Within PBEsol, hexagonal gallium(III) phosphide (101̄0) (film 16.6 angstroms in thickness) is found to have an electron affinity of 3.90 eV. Measurements on GaP (zincblende, F-43m) find an electron affinity of 3.8 eV (298 K).
Within rSCAN, ferroelectric orthorhombic hafnia (010) (film 10.1 angstroms in thickness) is found to have an electron affinity of 3.52 eV. When HfO2 (phase not stated) is measured, the electron affinity is 2.5 eV.
A two-dimensional structure of Sb₂SeTe₂ in R3m, rhombohedral (3 layers thick) was studied in PBE+D3(BJ) (remark: doubtful), where its electron affinity equals 5.11 eV.
Within vdW-DF, the (0001) surface of ilmenite-type LiNbO3 in R-3 (18.5 Å film) is found to have an electron affinity of 2.78 eV. In the lab, LiNbO3 (R3c) shows an electron affinity of 1.5 eV.
zincblende Si₀.₅Ge₀.₅ (110) (9.8 Å film with H-terminated surfaces) was studied in PBEsol, where its electron affinity equals 3.49 eV.
Na₃Cl₂I (101̄0) in P3̄m1, trigonal (film 11.0 angstroms in thickness) was studied in PBE, where its electron affinity equals 2.59 eV.
Within LDA, a sheet of NaGeI3 in P21/m (2 layers) is found to have an electron affinity of 3.66 eV.
Within LDA, Li₂ZrMoO₆ (112̄0) in R3̄, rhombohedral (film 7.6 angstroms in thickness) is found to have an electron affinity of 5.07 eV.
A sheet of BiTeI in P3m1 (2 layers) was studied in r2SCAN+rVV10 (remark: doubtful), where its electron affinity equals 3.92 eV.
zinc sulphide (001) in P4₂/mnm, tetragonal (film 11.4 angstroms in thickness) was studied in PBE+D3(BJ), where its electron affinity equals 3.60 eV. In experiments on ZnS (zincblende, F-43m), the electron affinity is 3.9 eV.
B₂NP (112̄0) in R3m, rhombohedral (film 8.7 angstroms in thickness) was studied in PBEsol, where its electron affinity equals 4.70 eV.
BSbO₄ (100) in I4̄, tetragonal (film 9.6 angstroms in thickness) was studied in r2SCAN, where its electron affinity equals 3.76 eV.
Within PBEsol, a sheet of HfSnS4 in C2/m (2 layers) is found to have an electron affinity of 6.19 eV.
In₄AlN₂Sb₃ (112̄0) in R3m, rhombohedral (film 8.3 angstroms in thickness) was studied in PBE, where its electron affinity equals 4.35 eV.
Within HSE06@PBE, sodium bismuth sulfide (010) in Fdd2, orthorhombic (film 8.7 angstroms in thickness) is found to have an electron affinity of 3.70 eV.
Within vdW-DF, the (100) surface of SnSi2 in Imma (6.1 Å film, hydrogen-capped) is found to have an electron affinity of 3.70 eV.
Within HSE06@PBE, the (11-20) surface of HgZnSSe in P3m1 (8.1 Å film) is found to have an electron affinity of 4.21 eV.
lithium fluoride (110) (film 21.3 angstroms in thickness) was studied in PBE, where its electron affinity equals 1.04 eV. As measured, LiF (Fm-3m) has an electron affinity of 1 eV (nanostructure, 15 nm nanocrystalline film on Si(001), not epitaxial, (e).
The (110) facet of orthorhombic tridymite (silicon dioxide) in C222₁, orthorhombic (film 13.1 angstroms in thickness) was studied in LDA, where its electron affinity equals 5.23 eV. Experiment gives SiO2 (amorphous) an electron affinity of 0.9 eV (298 K).
Within PBE, CaHfO₂F₂ (112̄0) in R3m, rhombohedral (film 7.4 angstroms in thickness) is found to have an electron affinity of 1.46 eV.
TaVO₅ (100) in Pmn2₁, orthorhombic (film 9.4 angstroms in thickness) was studied in PBEsol, where its electron affinity equals 5.15 eV.
Al₄SiO₈ (001) in C2/m, monoclinic (film 22.3 angstroms in thickness) was studied in PBE, where its electron affinity equals 3.93 eV.
Within PBE+D3(BJ), a two-dimensional structure of ordered W₀.₅Mo₀.₅Se₂ in Pmmn, orthorhombic (4 layers thick) is found to have an electron affinity of 3.97 eV.
Within LDA, a two-dimensional structure of HfSSe in C2/m, monoclinic (3 layers thick) is found to have an electron affinity of 5.51 eV.